Computed values

V_O + S near the interface of a-HfO₂ on a-InGa₃Zn₂O₈, within non-crystalline HfO₂, 0.2 Å from interface no. 1 by HISS (remark: one site in one model; one charge is only metastable; the glass itself may hold the carrier; the passivant doesn't stay bonded at the defect; includes a wider rearrangement of the stack; an unsure charge correction; the same calculation in HSE06 missed its lab check) => defect level (+6/+5) above EV of a-InGa₃Zn₂O₈ 4.02 eV
gallium interstitial close to the amorphous Al₂O₃/amorphous InGa₃Zn₂O₈ interface, on the amorphous InGa₃Zn₂O₈ side of interface 1 at 1.8 Å, 4 O neighbours in the +3 state and 3 O + 1 Zn in the +1 state by TASK (remark: one site in one model; a metastable level in HSE06; the glass itself may hold the carrier; includes a wider rearrangement of the stack; not converged with the cell's size; an unsure charge correction; its depth differs with its charge; the same calculation in HSE06 missed its lab check) => defect level (+3/+2) above EV of a-InGa₃Zn₂O₈ 2.42 eV